{"compound": "Al3Ta2Sc2", "space_group": "P6/mmm", "system": "under biaxial strain of -1% in the (0001) plane", "method": "PBE", "density of states within about 0.2 eV of the Fermi level [states/eV per atom]": 0.573}
{"compound": "Ge3N4 (germanium(IV) nitride)", "space_group": "I-43d", "system": "under biaxial strain of +1.5% in the (111) plane", "method": "PBE0@PBE", "calculated band gap [eV]": 3.65}
{"compound": "B2NP", "space_group": "P-6m2", "method": "rev-vdW-DF2", "volume [Å³ per atom]": 12.3}
{"compound": "Ti2CCl2 MXene", "method": "r2SCAN+rVV10", "formation energy [eV per atom]": -1.69}
{"compound": "HfVW", "space_group": "Imma", "method": "MS2", "density of states within about 0.2 eV of the Fermi level [states/eV per atom]": 1.187}
{"compound": "NaSi (sodium monosilicide)", "space_group": "C2/c", "method": "PBEsol", "shortest distance from Na to another atom [Å]": 2.848}
{"compound": "TiSi (titanium monosilicide)", "space_group": "Cmmm", "method": "r2SCAN", "remark": "without LO-TO splitting", "highest zone-center phonon [cm⁻¹]": 367}
{"compound": "TiTa2NbRu4", "space_group": "Cmmm", "system": "at 4 GPa", "method": "PBE", "volume [Å³ per atom]": 15.4}
{"compound": "Sn4Fe3Ru", "space_group": "R3", "method": "LDA", "formation energy [eV per atom]": 0.06}
{"compound": "NiAs-type CrSe", "space_group": "P63/mmc", "system": "+5.4% shear strain between [1-100] and [0001]", "method": "HSE06", "remark": "not the ground state", "calculated band gap [eV]": 0.00}
{"compound": "TiNi2Al", "space_group": "Fm-3m", "method": "PBE", "formation energy [eV per atom]": -0.63}
{"compound": "CoRhRuNb", "space_group": "Pmmm", "system": "under biaxial strain of +4.5% in the (001) plane", "method": "PBEsol", "lattice constant a [Å]": 3.897, "lattice constant b [Å]": 3.935, "lattice constant c [Å]": 3.653, "density [g/cm³]": 10.55, "mean distance to the nearest neighbour [Å]": 2.671, "shortest distance from Ru to its first shell of neighbours [Å]": 2.671}
{"compound": "MoTe2", "system": "sheet", "method": "r2SCAN", "density of states within about 0.2 eV of the Fermi level [states/eV per atom]": 0.187}
{"compound": "Sn2AuCu3Ag2", "space_group": "Pm", "system": "under biaxial strain of -1% in the (001) plane", "method": "LDA", "longest distance from Cu to its first shell of neighbours [Å]": 3.029, "strain normal to the (001) plane [%]": 1.530}
{"compound": "GePb2C2Sn", "space_group": "P3m1", "method": "LDA", "calculated band gap [eV]": 0.00}
{"compound": "SnMnNi2", "space_group": "Fm-3m", "system": "with the lattice vectors of Ni2MnGa", "method": "LDA (VWN)", "density of states within about 0.2 eV of the Fermi level [states/eV per atom]": 0.678, "mean Fermi velocity [10⁵ m/s]": 4.108, "spin polarisation near the Fermi level [%]": -30.61, "largest spin moment on one atom [μB]": 3.151}